| formula | space group | case | theory | remark | result |
|---|---|---|---|---|---|
| AlN | - | (Zn_Al + Y_Al) complex, charge -1, atom: N with 2 Al at 1.82 Å, 1 Zn at 2.01 Å and 1 Y at 2.15 Å, 2.0 Å from the defect | HSE06 ΔSCF on r²SCAN geometries | such values missed their lab check | N 1s XPS chemical shift relative to the defect-free host -1.43 eV |
| monoclinic HfO2 | P21/c | N on O's site next to Sc on Hf's site, in its lowest form at each charge | DFT (r2SCAN) | the supercell may bias an open shell's anisotropy; not checked against measurements | slope of defect formation energy vs. (001) biaxial tensile strain, charge state +1, Fermi level at VBM -31 meV/%; strain coefficient of the formation energy for uniaxial stress along [100], tension positive, charge state q = +1, EF = VBM -27 meV/% |